Simulation summary

[r2SCAN+rVV10] otherwise H-terminated Si(001)-2×1, band of the twist of BH2 bonded to Ge and Si (mixed with the wag of H bonded to B and Si; one mode per cell) at the reacting site after the step B2H6(g) → BH3* + BH3(g) (at the two atoms of one dimer (bare Si and bare Ge)), slab model with a cell area of 2.4 nm² (remark: the product may have lower forms): weight of the assigned motion in the band = 58 %
[r2SCAN+rVV10] amorphous SiO2 with 4.1 OH per nm², band of the bend of OH bonded to Si (mixed with the Si-O stretch of OH bonded to Si; the 3rd highest in wavenumber of 4 such; 2 modes per cell), 1.5 nm² cell (remark: one small patch, and a learned potential made the glass): weight of the assigned motion in the band = 49 %